DFT results

When tetragonal Tl2PuF6 (P4_2/mnm) is calculated with DFT-r2SCAN, the total magnetic moment per atom is 0.44 μB per atom.

We ran DFT-r2SCAN on hexagonal Sc3Au2Al3 (P-62m) and found that its PDOS(EF) of scandium 3d orbitals per eV per atom of Sc is 0.68, its PDOS(EF) of gold 5d orbitals per eV per atom of Au is 0.072 and its PDOS(EF) of aluminum 3p orbitals per eV per atom of Al is 0.34.